Calculated properties

1. MgAg5Ga (P4/mmm): r2SCAN ρλ figure of merit along the worst transport axis 11.1 ×10⁻¹⁶ Ω m²
2. Ti3Si (I-4): r2SCAN ρλ figure of merit along the worst transport axis 39.1 ×10⁻¹⁶ Ω m²
3. Y3AuZn (Cmcm): r2SCAN ρλ figure of merit along the worst transport axis 35.6 ×10⁻¹⁶ Ω m²
4. Ni6CuZn5 (Immm): r2SCAN ρλ figure of merit along the worst transport axis 16.2 ×10⁻¹⁶ Ω m²